DFT (r2SCAN) predicts that La6YAl in P4/mmm has an interband ε2 (3 eV) of 8.3 and an interband ε2 (5 eV) of 4.2.
DFT (r2SCAN) gives ZnSc4Se3 in Cmmm an interband ε2 (0.5 eV) of 50, an interband ε2 (0.75 eV) of 29, an interband ε2 (1 eV) of 24, an interband ε2 (1.25 eV) of 18, an interband ε2 (1.5 eV) of 15 and an interband ε2 (2 eV) of 9.9.
DFT (r2SCAN) predicts that Pd6Ga2As in P-62m has an interband ε2 (0.5 eV) of 53, an interband ε2 (0.75 eV) of 32, an interband ε2 (1 eV) of 19, an interband ε2 (1.25 eV) of 15, an interband ε2 (1.5 eV) of 17 and an interband ε2 (2 eV) of 29.
DFT (r2SCAN) predicts that RhCu3Al4 in P4/mmm has an interband ε2 (0.5 eV) of 44, an interband ε2 (0.75 eV) of 38, an interband ε2 (1 eV) of 50, an interband ε2 (1.25 eV) of 44, an interband ε2 (1.5 eV) of 40 and an interband ε2 (2 eV) of 24.